DFT results

| Compound | Symmetry | Theory | Result |
|---|---|---|---|
| Y3NiPt2In3 | P-62m | DFT (r2SCAN) | field gradient Vzz (Y) 4.33 ×10²¹ V/m²; field gradient's asymmetry (Y) 0.21; field gradient Vzz (Ni) 3.61 ×10²¹ V/m²; field gradient's asymmetry (Ni) 0.00; quadrupole coupling size (Ni) 14.1 MHz; highest NQR line (Ni) 7.07 MHz |
| LaMg2In | P4/mmm | DFT (r2SCAN) | calculated band gap 0.00 eV |
| K4Ce3S8 | R-3m | r2SCAN+rVV10 | hole mass (in the ab plane) 2.1 m_e; hole mass (along c) 25 m_e |
| ZrAgZn17 | R3m | DFT (r2SCAN) | width of hyperbolic range 0.00 eV; mean interband ε2 from 800 to 2500 nm 62 |